pseudobrookite-type Al2TiO5
functional: the learned potential PET-OMATPES (at r2SCAN's structures)
energy of formation ΔE_f from a machine-learned interatomic potential: -3.353 eV/atom
energy above the convex hull of other compositions from a machine-learning potential: 28 meV atom⁻¹
MLIP pressure at the DFT cell: -0.1 GPa
observed: formation enthalpy = -2607 kJ/mol (298 K)